Calculations on PbBiOF3 [Pmm2] with r2SCAN+rVV10 yield a heat of formation of -2.2 eV/atom.
With r2SCAN meta-GGA, we obtain for Ac4Pd11Cu [I4/mmm] a heat of formation of -0.7 eV/atom.
With r2SCAN+D4, we obtain for LiCd2BrCl4 [P-3m1, #164] a heat of formation of -1.5 eV/atom.
Calculations on Sc2ZrO5 [P-1] with r2SCAN meta-GGA yield a heat of formation of -3.8 eV/atom.
Calculations on TiNb3Hg [I4mm] with r2SCAN+rVV10 yield a heat of formation of 0.0 eV/atom.
As measured, TcO2 (P21/c) has a formation enthalpy of -103.7 kcal/mol (298 K). Calculations on TcO2 [P21/c] with r2SCAN meta-GGA yield a heat of formation of -1.7 eV/atom.
With r2SCAN meta-GGA, we obtain for YCoAl2 [Cmcm, #63] a heat of formation of -0.5 eV/atom.
Calculations on ScCuBe4 [P6/mmm, #191] with r2SCAN meta-GGA yield a heat of formation of -0.2 eV/atom.